Computed values

r2SCAN+rVV10 run on diamond (111) face with all other surface sites capped by H atoms, reaction NH2* → NH2(g) (desorption of a radical) at a surface C atom, H on an adjacent C, 0.88 nm² surface cell finished: length of the C-N bond before it breaks = 1.47 Å